{"formula": "Al2 Cl8 Mg1", "sg": "C2/c", "xc": "r2SCAN+rVV10", "mean phonon frequency (Mg) [cm-1]": 235, "mean phonon frequency (Al) [cm-1]": 363, "mean phonon frequency (Cl) [cm-1]": 178}